With transition-state theory on HSE06-D3(BJ)//r2SCAN+rVV10, we obtain for the reaction [C4H12NSi]* + Ru(chd)(CO)3 → [C4H12NSi]Ru(chd)(CO)2* + CO (Ru(chd)(CO)3 = tricarbonyl(1,3-cyclohexadiene)ruthenium) at a full inhibitor layer of bis(dimethylamino)dimethylsilane (bound by SiMe2(NMe2)2 + H* → SiC4H12N* + C2H7N; 2.1 per nm²), less one molecule per cell, on OH-terminated amorphous SiO₂ (4.1 OH nm⁻²) (lateral cell area 1.45 nm², under 10 Pa of gas) (remark: not checked against measurements; an unconfirmed saddle; one patch of a glass that a learned potential made; the reference layer relaxed to a lower form; the slab has a lower form; with estimated vibrations) a log10 of the net rate per site in s⁻¹, ignoring competing reactions (150 °C) of -16.4, a log10 of the net rate per site in s⁻¹, ignoring competing reactions (250 °C) of -13.2 and a log10 of the net rate per site in s⁻¹, ignoring competing reactions (350 °C) of -11.0.
With transition-state theory on optB88-vdW//r2SCAN+rVV10, we obtain for the reaction NH2* + Hthd → thd* + NH3 (Hthd = 2,2,6,6-tetramethyl-3,5-heptanedione (enol)) on amorphous Si3N4 with 4.3 NH2 and 4.3 NH per nm² (2.33 nm² cell, gas at 10 Pa) (remark: r2SCAN+rVV10 missed its lab check on sticking probabilities; a higher saddle may lie on the way; an upper limit; its edge-sharing tetrahedra may be unusually reactive; one patch of a glass that a learned potential made; the slab has a lower form) a log10 of the net rate per site in s⁻¹, ignoring competing reactions (150 °C) of -3.0, a log10 of the net rate per site in s⁻¹, ignoring competing reactions (250 °C) of -2.8, a log10 of the net rate per site in s⁻¹, ignoring competing reactions (350 °C) of -2.7 and a log10 of the net rate per site in s⁻¹, ignoring competing reactions (450 °C) of -2.7.
With transition-state theory on r2SCAN+rVV10, we obtain for the reaction O-H* + AlMe3 → O-AlMe2* + CH4 (AlMe3 = trimethylaluminium) at a full inhibitor layer of (dimethylamino)trimethylsilane (bound by SiMe3(NMe2) + H* → SiC3H9* + C2H7N; 2.7 per nm²), less one molecule per cell, on OH-terminated amorphous Al₂O₃ (7.2 OH nm⁻²) (lateral cell area 1.11 nm², under 10 Pa of gas) (remark: not checked against measurements; one patch of a glass that a learned potential made; the slab has a lower form; with estimated vibrations) a log10 of the net rate per site in s⁻¹, ignoring competing reactions (150 °C) of 4.5, a log10 of the net rate per site in s⁻¹, ignoring competing reactions (250 °C) of 4.4 and a log10 of the net rate per site in s⁻¹, ignoring competing reactions (350 °C) of 4.4.
With transition-state theory on optB88-vdW//r2SCAN+rVV10, we obtain for the reaction Ru(tmm)(CO)3 → Ru(tmm)(CO)2* + CO* (Ru(tmm)(CO)3 = tricarbonyl(trimethylenemethane)ruthenium) at a full inhibitor layer of benzaldehyde (bound by benzaldehyde → C7H5O* + ½ H2; 2.5 per nm²) on pristine Ru(0001) (lateral cell area 1.57 nm², under 10 Pa of gas) (remark: not checked against measurements; a spectator ligand has slipped on or left its metal; from a constrained structure, not a true saddle; other bonds change too; the inhibitors move aside, over an unknown barrier; the product can fall back, so it assumes a further step that takes 1 s; the top may be a constrained point on the way into the layer; with estimated vibrations) a log10 of the net rate per site in s⁻¹, ignoring competing reactions (150 °C) of -23.5, a log10 of the net rate per site in s⁻¹, ignoring competing reactions (250 °C) of -19.2 and a log10 of the net rate per site in s⁻¹, ignoring competing reactions (350 °C) of -17.6.
Calculations on the reaction Si(nBu)(OH)3 → Si(nBu)(OH)2* + OH* (Si(nBu)(OH)3 = butyltrihydroxysilane) on pristine W(110) (lateral cell area 1.13 nm², under 10 Pa of gas) with transition-state theory on rev-vdW-DF2//r2SCAN+rVV10 (remark: this method missed its lab check on sticking probabilities; the adsorbed molecule has a nearly broken bond; the product can fall back, so it assumes a further step that takes 1 s) yield a log10 of the net rate per site in s⁻¹, ignoring competing reactions (150 °C) of 4.3, a log10 of the net rate per site in s⁻¹, ignoring competing reactions (250 °C) of 4.3, a log10 of the net rate per site in s⁻¹, ignoring competing reactions (350 °C) of 2.8 and a log10 of the net rate per site in s⁻¹, ignoring competing reactions (450 °C) of 0.2.